DFT results

At the r2SCAN with half a core hole level, an O atom (neighbours Zn at 1.93 Å (which has 4 O), Zn at 1.95 Å (4 O), In at 2.10 Å (5 O), Zn at 2.31 Å (4 O)) in amorphous InGaZnO4 of low density (5.24 g/cm³) (defect-free, quenched sample 8, 1 eV broadening, energy scale calibrated to ZnO's measured peak) (remark: not checked against measurements; a learned potential made the glass) shows a peak cross-section of the O K-edge absorption (1st of 3 peaks) of 1.35 Mb, a peak cross-section of the O K-edge absorption (2nd of 3 peaks) of 0.71 Mb and a peak cross-section of the O K-edge absorption (3rd of 3 peaks) of 0.58 Mb.

According to LAK with a full core hole on r2SCAN geometries, an O atom (neighbours In at 2.09 Å (which has 5 O), In at 2.22 Å (6 O), In at 2.24 Å (6 O), In at 2.25 Å (6 O)) in amorphous InGaZnO_x (In/Ga/Zn molar ratio 10/1/1) (pristine structure from quench run 5, 1 eV line broadening, absolute energy scale set by the measured peak of ZnO) (remark: not checked against measurements; a learned potential made the glass) has a peak cross-section of the O K-edge absorption (1st of 2 peaks) of 1.27 Mb and a peak cross-section of the O K-edge absorption (2nd of 2 peaks) of 0.81 Mb.

At the LAK with a full core hole on r2SCAN geometries level, an O atom (of a hydroxyl; neighbours Zn at 2.03 Å (which has 4 O), In at 2.15 Å (6 O), In at 2.29 Å (6 O); H at 1.011 Å; 1.01 Å from the defect) at interstitial H (charge +1; as a hydroxyl; nearest metals In at 2.6 Å, Zn at 2.7 Å, In at 2.7 Å, Ga at 2.7 Å and In at 3.0 Å) in amorphous InGaZnO_x (In/Ga/Zn molar ratio 2/1/2) (1 eV smearing, energy calibration from the experimental ZnO peak position) (remark: not checked against measurements; a learned potential made the glass) shows a peak cross-section of the O K-edge absorption (1st of 2 peaks) of 0.93 Mb and a peak cross-section of the O K-edge absorption (2nd of 2 peaks) of 1.65 Mb.

According to r2SCAN with a full core hole, an O atom (neighbours In at 2.07 Å (which has 5 O), In at 2.08 Å (5 O), In at 2.22 Å (6 O)) in amorphous In<sub>2</sub>O<sub>3</sub> (a-In<sub>2</sub>O<sub>3</sub>) (pristine structure from quench run 7, 1 eV line broadening, absolute energy scale set by the measured peak of ZnO) (remark: not checked against measurements; a learned potential made the glass) has a peak cross-section of the O K-edge absorption (1st of 2 peaks) of 0.90 Mb and a peak cross-section of the O K-edge absorption (2nd of 2 peaks) of 0.90 Mb.

According to LAK with a full core hole on r2SCAN geometries, an O atom (neighbours Ga at 1.82 Å (which has 4 O), Ga at 1.86 Å (4 O), Zn at 2.03 Å (4 O)) in amorphous ternary oxide containing gallium and zinc in a mole ratio of 5 to 1 (pristine structure from quench run 8, 1 eV line broadening, absolute energy scale set by the measured peak of ZnO) (remark: not checked against measurements; a learned potential made the glass) has a peak cross-section of the O K-edge absorption (1st of 4 peaks) of 1.01 Mb, a peak cross-section of the O K-edge absorption (2nd of 4 peaks) of 1.13 Mb, a peak cross-section of the O K-edge absorption (3rd of 4 peaks) of 0.71 Mb and a peak cross-section of the O K-edge absorption (4th of 4 peaks) of 0.38 Mb.

At the r2SCAN with half a core hole level, an O atom (neighbours Ga at 1.83 Å (which has 4 O), In at 2.07 Å (5 O), In at 2.18 Å (6 O)) in amorphous In-Ga-Zn oxide (In:Ga:Zn = 5:1:3) (defect-free, quenched sample 5, 1 eV broadening, energy scale calibrated to ZnO's measured peak) (remark: not checked against measurements; a learned potential made the glass) shows a peak cross-section of the O K-edge absorption (1st of 2 peaks) of 1.06 Mb and a peak cross-section of the O K-edge absorption (2nd of 2 peaks) of 1.26 Mb.

According to r2SCAN with a full core hole, an O atom (neighbours Ga at 1.81 Å (which has 4 O), Zn at 1.92 Å (4 O), In at 2.07 Å (5 O)) in amorphous In-Ga-Zn oxide (In:Ga:Zn = 3:2:1) (defect-free, quenched sample 2, 1 eV broadening, energy scale calibrated to ZnO's measured peak) (remark: not checked against measurements; a learned potential made the glass) has a peak cross-section of the O K-edge absorption (1st of 3 peaks) of 0.87 Mb, a peak cross-section of the O K-edge absorption (2nd of 3 peaks) of 1.10 Mb and a peak cross-section of the O K-edge absorption (3rd of 3 peaks) of 0.44 Mb.

At the r2SCAN with a full core hole level, an O atom (neighbours Ga at 1.95 Å (which has 6 O), Ga at 2.00 Å (5 O), Ga at 2.02 Å (5 O), In at 2.33 Å (6 O)) in amorphous ternary oxide containing indium and gallium in a mole ratio of 1 to 1 (pristine structure from quench run 5, 1 eV line broadening, absolute energy scale set by the measured peak of ZnO) (remark: not checked against measurements; a learned potential made the glass) shows a peak cross-section of the O K-edge absorption (1st of 3 peaks) of 1.23 Mb, a peak cross-section of the O K-edge absorption (2nd of 3 peaks) of 0.74 Mb and a peak cross-section of the O K-edge absorption (3rd of 3 peaks) of 0.97 Mb.

At the LAK with a full core hole on r2SCAN geometries level, an O atom (neighbours Zn at 1.98 Å (which has 4 O), In at 2.14 Å (5 O), In at 2.15 Å (6 O), In at 2.39 Å (5 O)) in amorphous In-Zn oxide (In:Zn = 5:1) (defect-free, quenched sample 3, 1 eV broadening, energy scale calibrated to ZnO's measured peak) (remark: not checked against measurements; a learned potential made the glass) shows a peak cross-section of the O K-edge absorption (1st of 4 peaks) of 0.78 Mb, a peak cross-section of the O K-edge absorption (2nd of 4 peaks) of 0.81 Mb, a peak cross-section of the O K-edge absorption (3rd of 4 peaks) of 0.70 Mb and a peak cross-section of the O K-edge absorption (4th of 4 peaks) of 0.45 Mb.

At the LAK with a full core hole on r2SCAN geometries level, an O atom (neighbours Ga at 1.87 Å (which has 5 O), Zn at 1.93 Å (4 O), Zn at 2.00 Å (3 O); 3.2 Å from the defect) at an O vacancy (charge 0; the missing O was bonded to 1 Ga and 3 Zn; nearest metals Zn at 1.6 Å, Zn at 1.6 Å, Zn at 1.9 Å, Ga at 2.2 Å and Ga at 3.2 Å) in amorphous ternary oxide containing gallium and zinc in a mole ratio of 1 to 1 (1 eV smearing, energy calibration from the experimental ZnO peak position) (remark: not checked against measurements; a learned potential made the glass) shows a peak cross-section of the O K-edge absorption (1st of 3 peaks) of 0.86 Mb, a peak cross-section of the O K-edge absorption (2nd of 3 peaks) of 0.96 Mb and a peak cross-section of the O K-edge absorption (3rd of 3 peaks) of 0.52 Mb.

According to r2SCAN with a full core hole, an O atom (neighbours Zn at 1.90 Å (which has 4 O), Zn at 2.04 Å (4 O), In at 2.14 Å (5 O), In at 2.39 Å (6 O)) in amorphous In-Ga-Zn oxide (In:Ga:Zn = 1:1:2) (defect-free, quenched sample 8, 1 eV broadening, energy scale calibrated to ZnO's measured peak) (remark: not checked against measurements; a learned potential made the glass) has a peak cross-section of the O K-edge absorption (1st of 4 peaks) of 1.00 Mb, a peak cross-section of the O K-edge absorption (2nd of 4 peaks) of 0.67 Mb, a peak cross-section of the O K-edge absorption (3rd of 4 peaks) of 0.64 Mb and a peak cross-section of the O K-edge absorption (4th of 4 peaks) of 0.47 Mb.

At the r2SCAN with a full core hole level, an O atom (neighbours Ga at 1.85 Å (which has 5 O), Ga at 1.98 Å (5 O), In at 2.23 Å (6 O)) in amorphous ternary oxide containing indium and gallium in a mole ratio of 1 to 2 (pristine structure from quench run 7, 1 eV line broadening, absolute energy scale set by the measured peak of ZnO) (remark: not checked against measurements; a learned potential made the glass) shows a peak cross-section of the O K-edge absorption (1st of 5 peaks) of 0.92 Mb, a peak cross-section of the O K-edge absorption (2nd of 5 peaks) of 0.87 Mb, a peak cross-section of the O K-edge absorption (3rd of 5 peaks) of 0.65 Mb, a peak cross-section of the O K-edge absorption (4th of 5 peaks) of 0.61 Mb and a peak cross-section of the O K-edge absorption (5th of 5 peaks) of 0.40 Mb.

According to r2SCAN with a full core hole, an O atom (neighbours Ga at 1.87 Å (which has 5 O), Ga at 1.92 Å (4 O), In at 2.33 Å (6 O), In at 2.45 Å (6 O); 1.84 Å from the defect) at an O vacancy (charge +2; the missing O was bonded to 3 In and 1 Ga; nearest metals In at 2.1 Å, Ga at 2.4 Å, In at 2.5 Å, In at 2.7 Å and Ga at 3.3 Å) in amorphous ternary oxide containing indium and gallium in a mole ratio of 3 to 1 (1 eV smearing, energy calibration from the experimental ZnO peak position) (remark: not checked against measurements; a learned potential made the glass) has a peak cross-section of the O K-edge absorption (1st of 3 peaks) of 1.21 Mb, a peak cross-section of the O K-edge absorption (2nd of 3 peaks) of 0.63 Mb and a peak cross-section of the O K-edge absorption (3rd of 3 peaks) of 0.84 Mb.

At the r2SCAN with half a core hole level, an O atom (neighbours Ga at 1.95 Å (which has 5 O), Ga at 2.10 Å (5 O), In at 2.14 Å (5 O), In at 2.17 Å (6 O); 2.45 Å from the defect) at an O vacancy (charge 0; the missing O was bonded to 1 In, 2 Ga and 1 Zn; nearest metals Ga at 1.5 Å, Zn at 1.7 Å, Ga at 2.3 Å, In at 2.3 Å and Ga at 3.5 Å) in amorphous InGaZnO_x (In/Ga/Zn molar ratio 1/4/1) (1 eV smearing, energy calibration from the experimental ZnO peak position) (remark: not checked against measurements; a learned potential made the glass) shows a peak cross-section of the O K-edge absorption (1st of 4 peaks) of 1.09 Mb, a peak cross-section of the O K-edge absorption (2nd of 4 peaks) of 0.76 Mb, a peak cross-section of the O K-edge absorption (3rd of 4 peaks) of 0.97 Mb and a peak cross-section of the O K-edge absorption (4th of 4 peaks) of 0.57 Mb.

According to r2SCAN with half a core hole, an O atom (of a hydroxyl; neighbours Ga at 1.95 Å (which has 4 O), Ga at 2.24 Å (5 O), In at 2.24 Å (6 O); H at 0.995 Å; 0.99 Å from the defect) at interstitial H (charge +1; as a hydroxyl; nearest metals Ga at 2.4 Å, Ga at 2.5 Å, Ga at 2.6 Å, In at 2.8 Å and Ga at 2.8 Å) in amorphous In-Ga oxide (In:Ga = 1:5) (1 eV broadening, energy scale calibrated to ZnO's measured peak) (remark: not checked against measurements; a learned potential made the glass) has a peak cross-section of the O K-edge absorption (1st of 2 peaks) of 0.77 Mb and a peak cross-section of the O K-edge absorption (2nd of 2 peaks) of 1.61 Mb.

According to r2SCAN with half a core hole, an O atom (neighbours Ga at 1.83 Å (which has 4 O), Zn at 1.91 Å (4 O), In at 2.08 Å (5 O)) in amorphous In-Ga-Zn oxide (In:Ga:Zn = 2:1:3) (defect-free, quenched sample 3, 1 eV broadening, energy scale calibrated to ZnO's measured peak) (remark: not checked against measurements; a learned potential made the glass) has a peak cross-section of the O K-edge absorption (1st of 4 peaks) of 1.11 Mb, a peak cross-section of the O K-edge absorption (2nd of 4 peaks) of 1.08 Mb, a peak cross-section of the O K-edge absorption (3rd of 4 peaks) of 0.55 Mb and a peak cross-section of the O K-edge absorption (4th of 4 peaks) of 0.45 Mb.

At the r2SCAN with a full core hole level, an O atom (neighbours Zn at 2.04 Å (which has 5 O), Zn at 2.07 Å (4 O), In at 2.08 Å (5 O), Zn at 2.15 Å (4 O); 2.41 Å from the defect) at an O vacancy (charge +2; the missing O was bonded to 1 In and 3 Zn; nearest metals Zn at 2.2 Å, Zn at 2.2 Å, Zn at 2.3 Å, In at 2.4 Å and Zn at 3.0 Å) in amorphous InGaZnO_x (In/Ga/Zn molar ratio 1/3/6) (1 eV smearing, energy calibration from the experimental ZnO peak position) (remark: not checked against measurements; a learned potential made the glass; includes a lasting rearrangement of the glass) shows a peak cross-section of the O K-edge absorption (1st of 4 peaks) of 1.14 Mb, a peak cross-section of the O K-edge absorption (2nd of 4 peaks) of 0.73 Mb, a peak cross-section of the O K-edge absorption (3rd of 4 peaks) of 0.61 Mb and a peak cross-section of the O K-edge absorption (4th of 4 peaks) of 0.45 Mb.

At the r2SCAN with half a core hole level, an O atom (neighbours Ga at 1.88 Å (which has 5 O), In at 2.08 Å (6 O), In at 2.22 Å (6 O)) in amorphous InGaZnO_x (In/Ga/Zn molar ratio 4/2/3) (pristine structure from quench run 5, 1 eV line broadening, absolute energy scale set by the measured peak of ZnO) (remark: not checked against measurements; a learned potential made the glass) shows a peak cross-section of the O K-edge absorption (1st of 2 peaks) of 0.87 Mb and a peak cross-section of the O K-edge absorption (2nd of 2 peaks) of 1.39 Mb.

According to r2SCAN with a full core hole, an O atom (neighbours Ga at 1.80 Å (which has 4 O), In at 2.09 Å (5 O), In at 2.15 Å (5 O); 3.24 Å from the defect) at an O vacancy (charge +2; the missing O was bonded to 2 Ga and 1 Zn; nearest metals Ga at 1.7 Å, Ga at 2.3 Å, Zn at 2.5 Å, Ga at 3.4 Å and Zn at 3.7 Å) in amorphous InGaZnO_x (In/Ga/Zn molar ratio 2/3/1) (1 eV smearing, energy calibration from the experimental ZnO peak position) (remark: not checked against measurements; a learned potential made the glass; includes a lasting rearrangement of the glass) has a peak cross-section of the O K-edge absorption (1st of 4 peaks) of 1.00 Mb, a peak cross-section of the O K-edge absorption (2nd of 4 peaks) of 0.78 Mb, a peak cross-section of the O K-edge absorption (3rd of 4 peaks) of 0.64 Mb and a peak cross-section of the O K-edge absorption (4th of 4 peaks) of 0.43 Mb.

According to LAK with a full core hole on r2SCAN geometries, an O atom (neighbours Zn at 1.91 Å (which has 4 O), Zn at 1.98 Å (4 O), In at 2.20 Å (5 O), In at 2.39 Å (6 O); 2.67 Å from the defect) at an O vacancy (charge +2; the missing O was bonded to 3 In and 1 Zn; nearest metals In at 2.2 Å, In at 2.6 Å, Zn at 2.7 Å, In at 2.7 Å and In at 3.3 Å) in amorphous InGaZnO_x (In/Ga/Zn molar ratio 2/1/1) (1 eV smearing, energy calibration from the experimental ZnO peak position) (remark: not checked against measurements; a learned potential made the glass; includes a lasting rearrangement of the glass) has a peak cross-section of the O K-edge absorption (1st of 4 peaks) of 1.01 Mb, a peak cross-section of the O K-edge absorption (2nd of 4 peaks) of 0.61 Mb, a peak cross-section of the O K-edge absorption (3rd of 4 peaks) of 0.44 Mb and a peak cross-section of the O K-edge absorption (4th of 4 peaks) of 0.39 Mb.

At the r2SCAN with half a core hole level, an O atom (neighbours Zn at 1.91 Å (which has 4 O), Zn at 1.93 Å (4 O), Zn at 2.02 Å (4 O), Zn at 2.03 Å (4 O)) in amorphous ternary oxide containing gallium and zinc in a mole ratio of 1 to 2 (pristine structure from quench run 7, 1 eV line broadening, absolute energy scale set by the measured peak of ZnO) (remark: not checked against measurements; a learned potential made the glass) shows a peak cross-section of the O K-edge absorption (1st of 3 peaks) of 1.45 Mb, a peak cross-section of the O K-edge absorption (2nd of 3 peaks) of 0.45 Mb and a peak cross-section of the O K-edge absorption (3rd of 3 peaks) of 0.42 Mb.

According to r2SCAN with half a core hole, an O atom (neighbours Zn at 1.85 Å (which has 4 O), Ga at 1.86 Å (4 O), Ga at 1.88 Å (4 O)) in amorphous ternary oxide containing gallium and zinc in a mole ratio of 2 to 1 (pristine structure from quench run 8, 1 eV line broadening, absolute energy scale set by the measured peak of ZnO) (remark: not checked against measurements; a learned potential made the glass) has a peak cross-section of the O K-edge absorption (1st of 2 peaks) of 1.20 Mb and a peak cross-section of the O K-edge absorption (2nd of 2 peaks) of 0.51 Mb.

According to LAK with a full core hole on r2SCAN geometries, an O atom (neighbours Zn at 1.93 Å (which has 4 O), Zn at 2.11 Å (4 O), In at 2.18 Å (5 O), In at 2.33 Å (5 O); 2.49 Å from the defect) at an O vacancy (charge +2; the missing O was bonded to 1 In and 3 Zn; nearest metals Zn at 2.2 Å, In at 2.3 Å, Zn at 2.5 Å, Zn at 2.5 Å and Zn at 3.4 Å) in amorphous InGaZnO_x (In/Ga/Zn molar ratio 3/1/2) (1 eV smearing, energy calibration from the experimental ZnO peak position) (remark: not checked against measurements; a learned potential made the glass) has a peak cross-section of the O K-edge absorption (1st of 5 peaks) of 0.83 Mb, a peak cross-section of the O K-edge absorption (2nd of 5 peaks) of 0.88 Mb, a peak cross-section of the O K-edge absorption (3rd of 5 peaks) of 0.82 Mb, a peak cross-section of the O K-edge absorption (4th of 5 peaks) of 0.51 Mb and a peak cross-section of the O K-edge absorption (5th of 5 peaks) of 0.47 Mb.

According to r2SCAN with half a core hole, an O atom (neighbours In at 2.08 Å (which has 6 O), In at 2.12 Å (5 O), In at 2.14 Å (5 O)) in amorphous ternary oxide containing indium and zinc in a mole ratio of 2 to 1 (pristine structure from quench run 4, 1 eV line broadening, absolute energy scale set by the measured peak of ZnO) (remark: not checked against measurements; a learned potential made the glass) has a peak cross-section of the O K-edge absorption (1st of 4 peaks) of 1.11 Mb, a peak cross-section of the O K-edge absorption (2nd of 4 peaks) of 0.86 Mb, a peak cross-section of the O K-edge absorption (3rd of 4 peaks) of 0.60 Mb and a peak cross-section of the O K-edge absorption (4th of 4 peaks) of 0.41 Mb.